First-principles data

Crystal	Symmetry	Case	Theory	Result
Al$_{3}$ZnMg$_{3}$Ge$_{2}$	P$\bar{6}$2m	-	r2SCAN	electrons per atom (filled shells, Ge 4p) 3.7; band centre from the Fermi level (filled shells, Ge 4p) -3.41 eV
CsGdCdO3	Cmcm, no. 63	-	r2SCAN	electron effective mass 0.50 electron masses
PaY$_{2}$Tl$_{2}$S$_{6}$	C2/m	-	r²SCAN+rVV10	volume 28 Å³ per atom
Ru$_{3}$MgLa$_{2}$Sr$_{2}$O$_{12}$	P2$_{1}$/c	99Ru Mössbauer effect	r2SCAN	mean isomer shift against Ru metal -0.32 mm/s
BiSn$_{2}$Rb$_{2}$P	P3m1	-	r²SCAN+rVV10	mean Bader basin volume (Rb) 30.5 Å³; mean Bader basin volume (Sn) 37.3 Å³; mean Bader basin volume (Bi) 42.7 Å³; mean Bader basin volume (P) 34.2 Å³
NaFr$_{2}$Sb	P6$_{3}$/mmc	-	r²SCAN+rVV10	distance to the next valence band 0.00 eV
monostrontium ruthenate	C2/c	-	r2SCAN	formation energy -1.9 eV per atom
Hf2TiRh5	Pbam	-	r2SCAN	mean Bader basin volume (Hf) 12.1 Å³; mean Bader basin volume (Ti) 9.1 Å³; mean Bader basin volume (Rh) 18.1 Å³
TiNpBa$_{2}$S$_{6}$	Fm$\bar{3}$m	-	r²SCAN+rVV10	computed least direct gap 0.34 eV; computed band gap with spin-orbit coupling 0.18 eV
C14H8Se2	P21/c	-	r²SCAN+rVV10	energy above hull 206 meV/atom; cohesive energy 5.40 eV/atom; density 2.03 g/cm³
GaNa$_{3}$Se$_{3}$	P2$_{1}$/c	-	r²SCAN + spin-orbit coupling	r2SCAN gap with the coupling 2.81 eV
SnSr$_{2}$S$_{4}$	P2$_{1}$/c	-	r²SCAN+rVV10	distance to the next valence band 0.00 eV
paraelectric lead bismuth niobate	-	-	r²SCAN shifted to the HSE06 gap	refractive index at long wavelengths 2.43; electronic permittivity 5.91; refractive index at 589 nm 2.53; birefringence at long wavelengths 0.071; birefringence at 589 nm 0.081; onset of direct absorption at 1 per μm 4.02 eV
LaCeSiCl2	P3m1, no. 156	-	r²SCAN+rVV10 shifted to the HSE06 gap	refractive index at long wavelengths 3.20; electronic permittivity 10.2; refractive index at 589 nm 2.73; birefringence at long wavelengths 0.594; birefringence at 589 nm 0.991; onset of direct absorption at 1 per μm 0.85 eV
Y$_{5}$P$_{4}$Se	Immm	-	r2SCAN	reflectance (450 nm) 34 %; reflectance (550 nm) 32 %; reflectance (633 nm) 31 %; reflectance (650 nm) 31 %
MnCu$_{2}$I$_{4}$	P$\bar{4}$2m	-	r²SCAN+U+rVV10	magnetic moment 0.0 μB per atom